DFT results

In experiments on MnTe (P63/mmc), the bulk modulus is 54 GPa. At the DFT-r2SCAN level, hexagonal manganese(II) telluride shows a bulk modulus of 54 GPa.